When NpHCl₆ (P1̄, no. 2) is calculated with r2SCAN+rVV10, the calculated lowest direct bandgap is 1.32 eV and the calculated electronic band gap E_g with SOC included is 1.17 eV.
When BiAgNaBr₅ (C2/c, no. 15) is calculated with r2SCAN+rVV10, the atomic volume is 31.2 Å³ per atom.
We ran r2SCAN on ZrMgSc₂N (P4/mmm, no. 123) and found that its reflectivity for light of wavelength 450 nm is 45 %, its reflectivity for light of wavelength 550 nm is 46 %, its reflectivity for light of wavelength 633 nm is 47 % and its reflectivity for light of wavelength 650 nm is 48 %.
We ran r2SCAN on LaPd4Ga2Al (R-3m) and found that its reflectivity for light of wavelength 450 nm is 42 %, its reflectivity for light of wavelength 550 nm is 57 %, its reflectivity for light of wavelength 633 nm is 69 % and its reflectivity for light of wavelength 650 nm is 71 %.